First-principles data

transition-state theory on optB88-vdW//r²SCAN+rVV10 run on OH-terminated amorphous HfO2 (6.7 OH nm⁻²), dimethylbis(methylcyclopentadienyl)hafnium adsorbed on a full inhibitor layer of acetylacetone (enol) (bound by Hacac + OH* → C5H7O2* + H2O; 3.3 per nm²), supercell area 1.19 nm², p_gas = 10 Pa (remark: not checked against measurements; one patch of a glass that a learned potential made; with estimated vibrations) finished: log10 of the fractional coverage of physisorbed or chemisorbed intact molecules in equilibrium with the gas at 250 °C, not counting reactions = -6.2
transition-state theory on HSE06-D3(BJ)//r²SCAN+rVV10 run on OH-terminated amorphous SiO2 (4.1 OH nm⁻²), reaction O-[C3H9Si]* + GaCl3 → O-GaCl2* + [C3H9Si]Cl at a full inhibitor layer of (dimethylamino)trimethylsilane (bound by SiMe3(NMe2) + H* → SiC3H9* + C2H7N; 2.8 per nm²), less one molecule per cell,, supercell area 1.45 nm², p_gas = 10 Pa (remark: not checked against measurements; one patch of a glass that a learned potential made; the slab has a lower form; with estimated vibrations) finished: log10 of the net rate per site in s⁻¹ at 150 °C, ignoring competing reactions = -7.6, log10 of the net rate per site in s⁻¹ at 250 °C, ignoring competing reactions = -6.1, log10 of the net rate per site in s⁻¹ at 350 °C, ignoring competing reactions = -5.2
transition-state theory on r²SCAN+rVV10 run on bare TiN(100), RuO4 adsorbed on a full inhibitor layer of diethyl sulfide (bound by Et2S → C2H5S* + C2H5*; 2.2 per nm²), 1.78 nm² cell (remark: not checked against measurements; its electronic state is in doubt; with estimated vibrations) finished: activation energy of non-dissociative desorption at 250 °C (Arrhenius) = 5.53 eV, log10 of the prefactor of molecular desorption in s⁻¹ at 250 °C = 17.8, base-10 logarithm of the rate constant for desorption of the intact molecule in s⁻¹ at 150 °C = -48.1, base-10 logarithm of the rate constant for desorption of the intact molecule in s⁻¹ at 250 °C = -35.5, base-10 logarithm of the rate constant for desorption of the intact molecule in s⁻¹ at 350 °C = -26.9
r²SCAN+rVV10 run on Ge(100) (2×1) reconstructed surface with every dimer atom capped by one H, reaction Ge-H* + MoOCl4 → Ge-(MoOCl4·H)*, 1.28 nm² supercell finished: H–Mo separation at the saddle point for the bond that forms = 1.76 Å, O–Ge separation at the saddle point for the bond that forms = 2.22 Å, dTS(Ge–H) of the bond cleaved in the reaction = 1.78 Å, lower bound for the imaginary normal-mode frequency of the first-order saddle point = 139 cm⁻¹
transition-state theory on rev-vdW-DF2//r²SCAN+rVV10 run on Ru(0001) (clean surface), reaction Hf(NMe2)4 → C8H23HfN4* + H* (by C-H scission; Hf(NMe2)4 = tetrakis(dimethylamido)hafnium) at a full inhibitor layer of butyltrihydroxysilane (bound by Si(nBu)(OH)3 → SiC4H11O3* + ½ H2; 5.1 per nm²), supercell area 1.57 nm², p_gas = 10 Pa (remark: not checked against measurements; from a constrained structure, not a true saddle; the final products' energy is unknown; with estimated vibrations) finished: log10 of the net rate per site in s⁻¹ at 150 °C, ignoring competing reactions = -84.0, log10 of the net rate per site in s⁻¹ at 250 °C, ignoring competing reactions = -69.2, log10 of the net rate per site in s⁻¹ at 350 °C, ignoring competing reactions = -59.2
rev-vdW-DF2//r²SCAN+rVV10 run on bare c-TaN(100) (distorted), reaction Ru(EtCp)(NC4H4) → Ru(NC4H4)* + EtCp* (Ru(EtCp)(NC4H4) = (ethylcyclopentadienyl)(pyrrolyl)ruthenium), 1.54 nm² supercell (remark: r2SCAN+rVV10 missed its lab check on barriers; a higher saddle may lie on the way; a structure isn't fully relaxed; crowded by its periodic images; its electronic state is in doubt; the adsorbed molecule has a nearly broken bond; the ideal slab's distortion is peculiar to this cell) finished: activation energy from the adsorbed state = 1.45 eV
r²SCAN+rVV10 run on Pt(111) (clean surface), reaction C6H15O3Si* + H2O → Si(nPr)(OMe)3 + OH* at a full inhibitor layer of trimethoxy(propyl)silane (bound by Si(nPr)(OMe)3 → SiC6H15O3* + ½ H2; 1.8 per nm²), 1.67 nm² supercell (remark: this method missed its lab check on layers' densities and losses) finished: activation energy from the adsorbed state = 1.65 eV, ΔETS (vs. separated reactants) = 1.03 eV, ΔEr for forming the adsorbed products from the non-interacting reactants = 0.28 eV, net reaction energy with reactants and products at infinite separation = 1.64 eV, desorption energy of the gaseous by-product = 1.36 eV
transition-state theory on optB88-vdW//r²SCAN+rVV10 run on bare Cu(111), reaction [C4H9S]* + Ru(acac)2(CO)2 → acac* + [C4H9S]Ru(acac)(CO)2 (Ru(acac)2(CO)2 = bis(acetylacetonato)dicarbonylruthenium) at a full inhibitor layer of butanethiol (bound by BuSH → C4H9S* + ½ H2; 6.1 per nm²), less one molecule per cell,, 1.48 nm² cell, gas at 10 Pa (remark: not checked against measurements; a lower path may exist; a surface atom is drawn up, over an unknown barrier; an inhibitor lifts off the surface, over an unknown barrier; from a constrained structure, not a true saddle; with estimated vibrations) finished: activation energy for reaction out of the adsorbed state from the Arrhenius equation at 250 °C = 4.14 eV, log10 of the surface reaction rate constant relative to the adsorbed state, k in s⁻¹, T = 250 °C = -27.1, base-10 logarithm of the reactive sticking coefficient, 250 °C = -35.2
r²SCAN+rVV10 run on Cu2O(100) with 5.6 bridging OH per nm² (a model of copper's native oxide), carrying the product of O-H* + Ru(EtCp)(NC4H4) → O-Ru(EtCp)* + pyrrole, H2 adsorbed, 1.43 nm² supercell (remark: not checked against measurements; the precursor's own reaction is doubtful) finished: molecular ΔE_ads (negative for binding) = -0.12 eV
transition-state theory on HSE06-D3(BJ)//r²SCAN+rVV10 run on hydroxylated m-ZrO2(-111) with 4.5 × 10¹⁴ bridging OH/cm², reaction C2H5O* + H2 → EtOH + H* at a full inhibitor layer of ethanol (bound by EtOH + OH* → C2H5O* + H2O; 4.5 per nm²), supercell area 1.33 nm², p_gas = 10 Pa (remark: r2SCAN+rVV10 missed its lab check on layers' densities and losses) finished: activation energy for reaction out of the adsorbed state from the Arrhenius equation at 250 °C = 1.29 eV, log10 of the surface reaction rate constant relative to the adsorbed state, k in s⁻¹, T = 250 °C = -1.4, log10 of the rate constant of the reverse reaction in s⁻¹ at 250 °C = 9.6, activation energy from the local Arrhenius slope for gaseous product desorption at 250 °C = 0.99 eV, log10 of the desorption rate constant of the gaseous product in s⁻¹ at 250 °C = 7.3, base-10 logarithm of the reactive sticking coefficient, 250 °C = -16.7
optB88-vdW//r²SCAN+rVV10 run on W(110) (clean surface), reaction Hf(MeCp)2Me2 → C14H19Hf* + H* (by C-H scission; Hf(MeCp)2Me2 = dimethylbis(methylcyclopentadienyl)hafnium) at a full inhibitor layer of acetylacetone (enol) (bound by Hacac → C5H7O2* + ½ H2; 2.7 per nm²), less one molecule per cell,, 1.48 nm² supercell (remark: not checked against measurements) finished: ΔETS (vs. separated reactants) = -0.41 eV, activation energy from the adsorbed state = 0.80 eV, increase in TS energy caused by the inhibitor, relative to the uninhibited surface, each at its best site = 1.25 eV, ΔEr for forming the adsorbed products from the non-interacting reactants = -1.51 eV
optB88-vdW//r²SCAN+rVV10 run on bare (001) face of TiSi2 in the C54 structure (Strukturbericht notation), reaction C6H6N* + H2 → aniline + H* at a full inhibitor layer of aniline (bound by aniline → C6H6N* + H*; 4.5 per nm²), 1.57 nm² supercell (remark: r2SCAN+rVV10 missed its lab check on layers' densities and losses; the slab has a lower form) finished: activation energy from the adsorbed state = 1.05 eV, ΔETS (vs. separated reactants) = 0.91 eV
transition-state theory on optB88-vdW//r²SCAN+rVV10 run on Mo(110) (clean surface), Mo(CO)6 adsorbed on a full inhibitor layer of N,N-dimethylaniline (bound by PhNMe2 → C8H10N* + ½ H2; 2.0 per nm²), 1.54 nm² supercell (remark: not checked against measurements; with estimated vibrations) finished: activation energy of non-dissociative desorption at 250 °C (Arrhenius) = 0.59 eV, base-10 logarithm of the rate constant for desorption of the intact molecule in s⁻¹ at 150 °C = 9.3, base-10 logarithm of the rate constant for desorption of the intact molecule in s⁻¹ at 250 °C = 10.7, base-10 logarithm of the rate constant for desorption of the intact molecule in s⁻¹ at 350 °C = 11.6
transition-state theory on HSE06-D3(BJ)//r²SCAN+rVV10 run on amorphous Al2O3 with 7.2 OH per nm², reaction MoF6 → MoF5* + F* at a full inhibitor layer of ethanol (bound by EtOH + OH* → C2H5O* + H2O; 5.4 per nm²), less one molecule per cell,, 1.11 nm² cell, gas at 10 Pa (remark: not checked against measurements; one patch of a glass that a learned potential made; other bonds change too; the inhibitors move aside, over an unknown barrier; the product can fall back, so it assumes a further step that takes 1 s; the slab has a lower form; with estimated vibrations) finished: log10 of the net rate per site in s⁻¹ at 250 °C, ignoring competing reactions = -9.4, log10 of the net rate per site in s⁻¹ at 400 °C, ignoring competing reactions = -7.7
optB88-vdW//r²SCAN+rVV10 run on amorphous WO3 with 4.1 OH/nm² (model of the native oxide on W), reaction O-[C5H13O2Si]* + MoCl5 → O-MoCl4* + [C5H13O2Si]Cl at a full inhibitor layer of trimethoxy(propyl)silane (bound by Si(nPr)(OMe)3 + H* → SiC5H13O2* + CH4O; 2.0 per nm²), less one molecule per cell,, 1.46 nm² supercell (remark: not checked against measurements; an unconfirmed saddle; one patch of a glass that a learned potential made) finished: ΔETS (vs. separated reactants) = 0.36 eV, activation energy from the adsorbed state = 1.47 eV
transition-state theory on r²SCAN+rVV10 run on bare NiAl(110), reaction [C4H9S]* + MoCl5 → Cl* + [C4H9S]MoCl4 at a full inhibitor layer of butanethiol (bound by BuSH → C4H9S* + ½ H2; 6.5 per nm²), less one molecule per cell,, 0.92 nm² cell, gas at 10 Pa (remark: not checked against measurements; a lower path may exist; each molecule is taken to wait as the bound ion; from a constrained structure, not a true saddle; the reference layer relaxed to a lower form; the top may be a constrained point on the way into the layer; with estimated vibrations) finished: base-10 logarithm of the reactive sticking coefficient, 400 °C = -3.1
transition-state theory on rev-vdW-DF2//r²SCAN+rVV10 run on Co(0001) (clean surface), tricarbonyl(1,3-cyclohexadiene)ruthenium adsorbed, 0.84 nm² supercell (remark: this method missed its lab check on desorption) finished: activation energy of non-dissociative desorption at 250 °C (Arrhenius) = 2.58 eV, base-10 logarithm of the rate constant for desorption of the intact molecule in s⁻¹ at 150 °C = -10.4, base-10 logarithm of the rate constant for desorption of the intact molecule in s⁻¹ at 250 °C = -4.5, base-10 logarithm of the rate constant for desorption of the intact molecule in s⁻¹ at 350 °C = -0.5, base-10 logarithm of the rate constant for desorption of the intact molecule in s⁻¹ at 450 °C = 2.4
transition-state theory on r²SCAN+rVV10 run on clean TiC(100), reaction Ru(EtCp)2 → C14H17Ru* + H* (by C-H scission; Ru(EtCp)2 = bis(ethylcyclopentadienyl)ruthenium), supercell area 1.21 nm², p_gas = 10 Pa (remark: this method missed its lab check on sticking probabilities; crowded by its periodic images; the product can fall back, so it assumes a further step that takes 1 s; with estimated vibrations) finished: log10 of the net rate per site in s⁻¹ at 150 °C, ignoring competing reactions = -11.5, log10 of the net rate per site in s⁻¹ at 250 °C, ignoring competing reactions = -12.0, log10 of the net rate per site in s⁻¹ at 350 °C, ignoring competing reactions = -12.3, log10 of the net rate per site in s⁻¹ at 450 °C, ignoring competing reactions = -12.5